Compound & Symmetry & Case & Method & Result \\
\hline
CsCl-type ZnZr & - & - & phonons alone in r²SCAN, at 300 K & r2SCAN electron mean free path at 300 K, including any spin-orbit correction 20.3 nm; ρ$_{ph}$(300 K) 28.21 micro-ohm cm \\
Ti4TaOs & C2/m & (110) surface & r2SCAN & workfunction 3.65 eV \\